rhombohedral B₁₂BrH₁₂K₃ in R-3m, no. 166, mobile holes (h⁺) by HSE06+SOC → (PF/τ)_max (300 K) 10 ×10¹⁰ W/(m K² s), (PF/τ)_max (600 K) 10 ×10¹⁰ W/(m K² s), (PF/τ)_max (900 K) 9.2 ×10¹⁰ W/(m K² s)
Bi2MoO6 in Cmce, electrons by r2SCAN+SOC (remark: The undoped crystal's own electrons and holes change the coefficient by 10 μV/K or more up to 10¹⁹ per cm³ at 600 K and up to 10¹⁹ at 900 K, and the second set's often at heavier doping and lower temperature too. Those values hang on the gap, and on giving electrons and holes the same relaxation time. r2SCAN usually makes a gap too narrow. HSE06 gives these bands a gap of 1.02 eV) → Seebeck coefficient (1e+18 cm⁻³ doping, 300 K) -465 uV/K, Seebeck coefficient (1e+19 cm⁻³ doping, 300 K) -268 uV/K, Seebeck coefficient (1e+20 cm⁻³ doping, 300 K) -86 uV/K